Calculations on wurtzite LiBr(10-10) surface with r²SCAN yield an E_vac − E_VBM of 7.38 eV.

With r²SCAN, we obtain for HfVF6(100) surface (space group Fm-3m) an E_vac − E_VBM of 4.71 eV.

With r²SCAN, we obtain for Cu3Pt2GaIr6S16(100) surface (space group I-42m) an E_vac − E_VBM of 5.06 eV.

With r²SCAN+rVV10, we obtain for CdSnSb2(110) surface (space group I-42d) an E_vac − E_VBM of 4.80 eV.

With r²SCAN, we obtain for YFeSiO5(100) surface (space group C2/c) an E_vac − E_VBM of 5.70 eV.

Calculations on RbB4CN3(0001) surface (space group P-6m2) with r²SCAN+rVV10 yield an E_vac − E_VBM of 1.14 eV.

With r²SCAN+rVV10, we obtain for In2GePo(110) surface (space group I-42d) an E_vac − E_VBM of 4.64 eV.

Calculations on the (121) surface of TmFeO3 (space group Pnma) with r²SCAN+U (remark: 4f levels left out) yield an E_vac − E_VBM of 6.16 eV.